With PET-OMat-S (machine-learned potential), we obtain for an As substitutional on Ge (site 4 of 5) in trigonal Ge<sub>5</sub>Si<sub>3</sub> in #156 (1 out of 45) a ΔE<sub>sub</sub> of 0.1 eV. Calculations on Sb substituting for S (next to 3 Re) in SnReS4 in P-6m2 (1 in 16) with PBE+D3(BJ) yield a ΔE<sub>sub</sub> of 0.3 eV. With SevenNet-l3i5+D3(BJ) (machine-learned potential), we obtain for a S substitutional on Br in a sheet of AsBrZr (1 out of 12) a ΔE<sub>sub</sub> of -0.1 eV. With PET-OMat-S (machine-learned potential), we obtain for Te substituting for Cl (site 2 of 2) in Mg4AsCl5 in P31m (1 in 15) a ΔE<sub>sub</sub> of 2.5 eV. Calculations on a Mo substitutional on Nb (site 1 of 3) in monoclinic As<sub>3</sub>Nb<sub>4</sub>P in #5 (1 out of 16) with r2SCAN yield a ΔE<sub>sub</sub> of 1.1 eV. Calculations on a Sr substitutional on Na in C15 NaPt<sub>2</sub> (1 out of 8) with SevenNet-l3i5 (machine-learned potential) yield a ΔE<sub>sub</sub> of -2.0 eV. With PET-OMAD-S (machine-learned potential), we obtain for a Sb substitutional on Sn in trigonal Ge<sub>6</sub>SiSn in #156 (1 out of 4) a ΔE<sub>sub</sub> of 0.3 eV. Calculations on W substituting for Nb in TaNb2CN2 in P-6m2 (1 in 8) with PBEsol yield a ΔE<sub>sub</sub> of 0.5 eV. Calculations on a substitutional Si dopant in a sheet of phosphorus (P) (1 out of 32) with PBEsol yield a ΔE<sub>sub</sub> of 1.1 eV. Calculations on a S substitutional on Br in a sheet of BrC<sub>2</sub>IY<sub>2</sub> (1 out of 4) with PET-MAD-S 1.6 (machine-learned potential) yield a ΔE<sub>sub</sub> of 0.6 eV. Calculations on a Nb substitutional on Mo in trigonal MoSe<sub>3</sub>TaTe in #156 (1 out of 4) with optB88-vdW (remark: doubtful: it includes the strain energy of another functional's geometry) yield a ΔE<sub>sub</sub> of -0.6 eV. Calculations on a Cl substitutional on O (3-fold site) in γ-HMnO<sub>2</sub> in #14 (1 out of 16) with r²SCAN+rVV10 (remark: doubtful: it includes the strain energy of another functional's geometry) yield a ΔE<sub>sub</sub> of 2.9 eV. With r²SCAN+rVV10, we obtain for Al substituting for Ga in wurtzite GaN in P63mc (1 in 24) a ΔE<sub>sub</sub> of -1.9 eV. With PBE, we obtain for Ga substituting for Si (site 1 of 2) in GeSi5N8 in I-4 (1 in 10) a ΔE<sub>sub</sub> of 3.0 eV. With PET-OMat-S+D3(BJ) (machine-learned potential), we obtain for a P substitutional on S (site 1 of 4) in orthorhombic MoS<sub>8</sub>W<sub>3</sub> in #25 (1 out of 16) a ΔE<sub>sub</sub> of 1.5 eV. Calculations on a Sb substitutional on Ge (next to 4 Ge) in orthorhombic Ge<sub>4</sub>Si<sub>5</sub>Sn in #44 (1 out of 20) with PET-OMAD-S (machine-learned potential) yield a ΔE<sub>sub</sub> of 0.7 eV.